Task: estimate the SevenNet-0 (machine-learned potential) result for monoclinic lutetium(III) telluride in P21/m.
Answer: lowest optical phonon frequency at Γ (imaginary shown as negative) 34.10 1/cm

Task: estimate the BEEF-vdW result for tetragonal AlGa2Co3 in P4/mmm.
Answer: lowest optical phonon frequency at Γ (imaginary shown as negative) 128.3 1/cm